DFT results

Calculations on hexagonal scandium silicide Sc5Si3 in P63/mcm (species: O2) with r²SCAN yield a negative of the reaction energy for O2 uptake of 12.02 eV per molecule and a first-step gravimetric O2 capacity of 15.5 %.
Calculations on hexagonal intermetallic Sr5Bi3 in P63/mcm (species: O2) with r²SCAN+rVV10 yield a negative of the reaction energy for O2 uptake of 11.62 eV per molecule and a first-step gravimetric O2 capacity of 0.8 %.
With r²SCAN, we obtain for orthorhombic titanium tungsten boride TiWB in Cmcm (species: O2) a negative of the reaction energy for O2 uptake of 10.92 eV per molecule and a first-step gravimetric O2 capacity of 1.0 %.
With r²SCAN, we obtain for TaB in Cmcm (species: O2) a negative of the reaction energy for O2 uptake of 7.90 eV per molecule and a first-step gravimetric O2 capacity of 33.4 %.